Calculated properties

- Ru(CH3CH(CH2)CH3)Cl(CO)3 adsorbed on Al/Ru-terminated RuAl(110): r2SCAN+rVV10//rev-vdW-DF2 (remark: the same calculation in rev-vdW-DF2 missed its lab check; a ligand is bound by another atom than usual; the slab's lower magnetic state isn't used) formation energy (against Ru(s), CH4(g), H2O(g), HCl(g) and H2(g)) 4.29 eV
- bare CoO(100) surface, ligand transfer O* + SF4 → O-SF3* + F*, which hands F to a top Co atom (originally bonded to 5 O), 1.42 nm² cell: RPBE//r2SCAN+rVV10 (remark: not checked against measurements; a higher saddle may lie on the way; includes a rearrangement of the surface) reverse barrier 0.52 eV
- divanadium nitride (V₂N) (P3̄1m, trigonal), Ir impurity, rich limits set by the pure elements or spontaneous vacancies, ignoring other compounds: PBEsol on r2SCAN geometries (remark: not checked against measurements) equilibrium activation energy of diffusion as an interstitial, from its most stable site (V-rich) 4.64 eV, equilibrium activation energy of diffusion as an interstitial, from its most stable site (N-rich) 6.32 eV
- aqueous Si(OH)F₂-OSiH₃ + HF reaction (Si–O cleavage, SiO₂ cluster model), 4 further explicit waters, etchant at 1 mol/L, associative path: LC-ωPBE-D3(BJ)/SMD//B3LYP-D4 (remark: this method missed its lab check) Gibbs energy of the reactant complex relative to the separated reactants (25 °C) 18.9 kJ/mol, Gibbs energy of the first transition state relative to the separated reactants (Si-F forms and H transfer, 25 °C) 42.7 kJ/mol, Gibbs energy of the intermediate relative to the separated reactants (adduct, 25 °C) 7.8 kJ/mol, Gibbs energy of the second transition state relative to the separated reactants (Si-O breaks and H transfer, 25 °C) 41.5 kJ/mol, Gibbs energy of the product complex relative to the separated reactants (25 °C) 21.1 kJ/mol
- F_O in amorphous In-Ga-Zn-O (In:Ga:Zn = 2:1:1), at an O site originally bonded to Ga at 1.79 Å, Zn at 1.93 Å, In at 2.08 Å: HISS (remark: a learned potential made the glass; not checked against measurements; one site in one model) Fermi level, counted upwards from the conduction band minimum, at which the ion takes two electrons and parts into a neutral O vacancy and a distant ion (charge +1) 0.52 eV
- sinoite (disilicon dinitride oxide), F substitutional on O neighboring a P substitutional on Si, charge -1, spin 1/2, about C1 symmetry, nucleus: N with 2 Si at 1.66 to 1.67 Å and 1 P at 2.13 Å, 2.13 Å from the atom with the most spin: HSE06 (remark: this charge is never the stable one) net p spin on the atom (in its PAW sphere) 0.074 electrons
- clean distorted cubic TaN(100) surface with an adsorbed In_3 cluster, lowest form found, unreacted with the surface: PBEsol (remark: the same calculation in r2SCAN+rVV10 missed its lab check; a soft, vacancy-free slab, unlike the real crystal) binding energy per atom against isolated adatoms (positive if bound) 0.26 eV, energy to detach one atom as an isolated adatom 0.32 eV, binding energy per atom against free atoms (positive if bound) 2.69 eV
- Li-substituted polar orthorhombic Hf₀.₅Zr₀.₅O₂ with Li on 6.25% of cation sites and 4.69% of the O sites vacant to compensate it, stress-free, one quasi-random Hf15Zr15Li2O61 cell, single domain, axis 1 the long one and 3 along the polarization as counted from fluorite: r²SCAN (remark: not checked against measurements; the polar phase is strongly distorted) elastic constant C44 66 GPa, elastic constant C55 58 GPa, elastic constant C66 77 GPa
- amorphous SiO₂ with a free OH coverage of 1.4 per nm², ligand transfer O* + CH3COCl → O-CO(CH3)* + Cl*, which hands Cl to a top Si atom (originally bonded to 4 O), 1.45 nm² cell: r2SCAN+rVV10 (remark: one patch of a glass that a learned potential made; the site is in a strained three-membered ring; the surface is metastable, as it has a lower form) zero-point correction to the activation barrier (from the adsorbed state) -0.03 eV, zero-point correction to the transition-state energy (relative to the separated reactants) 0.03 eV, zero-point correction to the adsorption energy before reaction 0.06 eV, zero-point correction to the reaction energy (from the separated reactants to the product) 0.07 eV
- gas-phase dissociation YCl2(NMe2) → YCl2 + NMe2: r2SCAN-D4//ωB97X-D3(BJ) (remark: not checked against measurements) bond dissociation energy at 0 K 3.61 eV
- GaAl₃P₄ (P4̄3m, cubic), Ru substitutional on Al, an ordered alloy: r2SCAN with HSE06 band edges (remark: a charge may not be stable) lowest stable charge -2 e
- amorphous InGaZnO_x (In/Ga/Zn molar ratio 3/2/1), O atom (bonded to 2 In and 1 Ga; 3.05 Å from the defect) at an O vacancy (charge 0; the missing O was bonded to 3 In and 1 Ga; nearest metals In at 1.9 Å, In at 2.1 Å, In at 2.4 Å, Ga at 2.4 Å and Ga at 3.7 Å): r²SCAN (remark: not checked against measurements; a learned potential made the glass; it may ionize in a larger cell; with the core hole its sign may differ) initial-state O 1s binding-energy shift (relative to its element's mean in the defect-free film) -0.26 eV, initial-state O 1s binding-energy shift (relative to the same atom without the defect) 0.05 eV
- Zr solute at the Σ7(321)[1̄11] STGB of fcc Rh, one solute atom per 0.81 nm²: r²SCAN (remark: only its sign was checked against measurements; the host has moments that may be an artifact) Rice-Wang change in the work of separation per solute atom (negative if embrittling) (solute left where the cleavage finds it) -0.01 eV, change in the work of separation per area (solute left where the cleavage finds it) 0.00 J/m²
- tetragonal (P42/nmc) HfO2 with S on 3.12% of the anion sites, stress-free, Hf32O62S2 cell: r²SCAN (remark: the same calculation in r2SCAN+rVV10 missed its lab check; the tetragonal cell is distorted, and is tetragonal only on average) mean static permittivity (at fixed strain) 30.9, lowest principal static permittivity (at fixed strain) 23.7, middle principal static permittivity (at fixed strain) 30.7, highest principal static permittivity (at fixed strain) 38.3
- a single Co adatom on Al(110): transition-state theory on RPBE with r2SCAN+rVV10's prefactor (remark: the same calculation in r2SCAN+rVV10 missed its lab check on barriers; the adatom is metastable, as it's lower once it enters or rearranges the surface) rate per path of hopping in the easiest direction (25 °C) 13 s⁻¹, rate per path of hopping in the easiest direction (100 °C) 3000 s⁻¹, rate per path of hopping in the easiest direction (250 °C) 1.4e+06 s⁻¹, rate per path of hopping in the easiest direction (400 °C) 4.2e+07 s⁻¹
- amorphous gallium-zinc oxide (2:1 Ga:Zn), Zn atom (bonded to 4 O at 1.90 to 2.25 Å), defect-free, quenched sample 6: r²SCAN (remark: such values missed their lab check; a learned potential made the glass) quadrupole coupling C_Q of ⁶⁷Zn 46.5 MHz, field-gradient asymmetry η 0.38
- displacement of H₂O from [Fe(H₂O)₆]³⁺ by C₆H₁₅NO₃ to form [Fe(C₆H₁₅NO₃)(H₂O)₅]³⁺ in aqueous solution, ligand, in any protonation state: triethanolamine: PBE0-D3(BJ)/SMD//B3LYP-D4 with 12 explicit outer waters (remark: the same calculation in ωB97M-V/SMD missed its lab check; the method's mean absolute error on like measurements is 3.3 log units) log10 of the binding constant at 25 °C 8.0
- aluminium nitride (AlN), Be substitutional on Al neighboring a Mg substitutional on Al, charge 0, spin 1, about C1 symmetry, nucleus: N with 1 Be at 1.70 Å, 2 Al at 1.92 to 1.95 Å and 1 Mg at 2.21 Å, 3.22 Å from the atom with the most spin: r2SCAN on HSE06 geometries quadrupole coupling eQVzz/h of ¹⁴N 4.94 MHz, net spin on the atom (in its Voronoi cell) 0.682 electrons
- OH/H-terminated Ge(100)-(2×1) (one of each per dimer, all OH on the same side of the dimer row), Si atom (in SiH4, which has no bond to the surface; bonded to 4 H) of reacted Si2H6 (split into H3OSi (with OH from the slab, on Ge) and H4Si (with no bond to the surface)), coverage 0.78 per nm²: HSE06 ΔSCF on r2SCAN+rVV10 geometries (remark: not checked against measurements; other products may be lower) core-level Si 2p3/2 binding-energy shift (relative to Si bonded to 3 H and Si in gaseous Si2H6) -1.17 eV
- Hf0.5Zr0.5O2/SiO2 on Si(001), Si atom (bonded to 4 O at 1.60 to 1.70 Å; 2.3 Å from the defect's centre; 2.4 Å into the amorphous SiO2 from the Si/SiO2 interface at the channel's lower face) at interstitial H (charge +1; 2.8 Å into the amorphous SiO2 from the SiO2/Hf0.5Zr0.5O2 interface nearest the channel's lower face) in a stack: HSE06 ΔSCF (remark: atoms' shifts narrowly missed their lab check; one small model of the interface; the frozen core made Si's shifts 12% too large in test molecules) core-level Si 2p binding-energy shift (relative to the same atom without the defect) 1.00 eV
- MgO (Fm-3m), vanadium (V, which isn't a vacancy) on Mg's site, net spin 0 μB at charge +3 and 1 μB at charge +2: HSE06 (remark: the carrier changes its orbital on the way; such barriers missed their lab check, and real ones can be far lower) classical capture barrier from the configuration-coordinate curves (hole capture at charge +2) 0.10 eV, Marcus capture barrier (hole capture at charge +2) 0.10 eV
- P2O5-SiO2 glass with an atomic ratio Si:P of 8:1 (model composition Si₃₂P₄O₇₄), reaction P-O + HBr → P-Br + H-O of one molecule with one P-O bond, at one 1.55 Å bond picked as typical, with the attacked P bonded to 4 O, and the leaving O to 1 P and 1 Si at an angle of 152° to the bond: r2SCAN on r2SCAN+rVV10 geometries (remark: barely checked against measurements; the glass is a bond-switching model; probably about 0.2 eV too low, to judge by coupled cluster on molecules) transition-state energy (relative to the free gas and the empty glass) 2.68 eV, activation barrier (from the molecule's lowest state beside the bond) 2.42 eV
- cyclo[C(CHCH2)CHCHCHCH] adsorbed on Ni/Si-terminated NiSi(010) (axes b < a < c): rev-vdW-DF2 net Bader charge on the adsorbate -1.76 e, work function change on adsorption (one adsorbate per 1.16 nm²) -0.86 eV, highest harmonic wavenumber of the adsorbate 3125 cm-1
- Al(CH3CH(CH2)CH3)3 adsorbed on Al/Ni-terminated NiAl(110) precovered with 1.8 dmap per nm², 1.64 nm² cell, dmap: 1-dimethylamino-2-propoxide: optB88-vdW//rev-vdW-DF2 (remark: the same calculation in rev-vdW-DF2 missed its lab check on clean surfaces; an adsorbed state may be short-lived; the clean surface was searched harder than the layer; it binds differently on the clean surface) change in adsorption energy from the clean surface (positive if weaker) 0.37 eV
- gaseous ZnMe2(PH3), name: dimethyl(phosphine)zinc: binary-encounter-Bethe (BEB) theory on G0W0 levels//ωB97X-D3(BJ) (remark: not checked against measurements) total electron-impact ionization cross section at 70 eV 14.9 Å², total electron-impact ionization cross section at 100 eV 14.5 Å², total electron-impact ionization cross section at 200 eV 11.6 Å², total electron-impact ionization cross section at 500 eV 7.10 Å², total electron-impact ionization cross section at 1000 eV 4.42 Å²
- Si(111), with one OH on each top Si atom, band of the Hf-O stretch of O bonded to Hf and Si (mixed with the motion of the slab's own bonds; one mode per cell) at the reacting site after the step O-H* + HfCl4 → O-HfCl3* + HCl, 1.2 nm² cell: PBEsol (remark: not checked against measurements; an idealized termination; the product may have lower forms) infrared intensity (per cell, field normal to the surface) 2.5 km/mol
- short-circuited NiSi₂(111)/wz-Al₀.₈₆B₀.₁₄N(0001)/NiSi₂(111) heterostructure with each electrode terminated by its Si plane, 8 cation planes thick, ordered alloy with zigzag chains of the rarer cation, fluorite-type NiSi2 strained to fit the film, abrupt single-domain model, planes counted from the interface that the polarization points away from: r2SCAN+rVV10 (remark: not checked against measurements; the electrode is strained by up to 5.8%; an electrode reconstructed) out-of-plane polar cation-anion offset in cation plane 1 0.54 Å, out-of-plane polar cation-anion offset in cation plane 2 0.57 Å, out-of-plane polar cation-anion offset in cation plane 3 0.57 Å, out-of-plane polar cation-anion offset in cation plane 4 0.57 Å, out-of-plane polar cation-anion offset in cation plane 5 0.57 Å, out-of-plane polar cation-anion offset in cation plane 6 0.57 Å
- 4H-carborundum (P6₃mc, hexagonal), Cl substitutional on C neighboring a P substitutional on C, 4H polytype, charge 0, on the C site with 4 Si at 1.88 to 1.90 Å and the C site with 4 Si at 1.89 Å, atom: Si with 2 C at 1.81 Å, 1 P at 2.10 Å and 2 Si at 2.42 to 2.43 Å, 2.1 Å from the defect: r²SCAN Bader charge of Si (ground state) 1.83 e, change in the Bader charge of Si (from the perfect crystal) -0.90 e
- amorphous In-Ga-Zn oxide (In:Ga:Zn = 2:3:1), O atom (bonded to 1 Ga and 2 Zn; 3.86 Å from the defect) at interstitial H (charge -1; as H on metal; nearest metals In at 2.0 Å, In at 2.0 Å, Ga at 2.6 Å, Zn at 3.2 Å and In at 3.3 Å): r²SCAN (remark: not checked against measurements; a learned potential made the glass; usually not the lowest form at this charge; without the cell's charged background, about 0.2 eV higher per unit of positive charge; with the core hole its sign may differ) initial-state O 1s binding-energy shift (relative to its element's mean in the defect-free film) -0.66 eV, initial-state O 1s binding-energy shift (relative to the same atom without the defect) -0.02 eV
- O interstitial near the amorphous HfO₂/amorphous InGa₃Zn₂O₈ interface, 6.3 Å into the amorphous InGa3Zn2O8 from interface 1, bonded to 1 Ga + 1 O at charge +1, bonded to 1 Ga + 1 In + 2 Zn at charge -2: HSE06 (remark: one site in one model; the defect moves or rebonds away from this site; its depth differs with its charge; this method missed its lab check) isotropic O-17 hyperfine coupling of the atom with the most spin (charge state -1) -71.6 MHz
- trigonal Te (P3121), Bi on Te's site: r2SCAN+rVV10 Bader charge of the Bi atom (defect charge -1) 0.47 e
- N₂H₄* → 2 NH₂* on acac-precovered Ir(211) (1.6 acac/nm²), 1.82 nm² cell, acac: acetylacetonate: rev-vdW-DF2 (remark: this method missed its lab check on clean surfaces' barriers; the layer has a lower arrangement that the search missed; the layer rearranges into a higher form than its reference, and a lower one may exist; the search may have missed a lower arrangement of the layer) reverse activation barrier from the separately adsorbed products 2.39 eV